First-principles data

[DFT-r2SCAN] baddeleyite (ZrO2), defect pair of a Ta dopant on a Zr site and a Ga dopant on a Zr site, charge 0 (remark: such values missed their lab check, which had only other elements): initial-state Zr 3d binding-energy shift from the perfect crystal (one atom 3.1 Å from the defect's centre) = 0.21 eV, initial-state Zr 3d binding-energy shift from the perfect crystal (one atom 4.4 Å from the defect's centre) = -0.13 eV